Computed values

At the LDA level, CsRbSn4Cl5Br5 (space group P1, triclinic) shows a ΔH_mix relative to Cs2Sn4Cl5Br5 (Cm) and Rb2Sn4Cl5Br5 (Cm) of 1.119 meV atom⁻¹.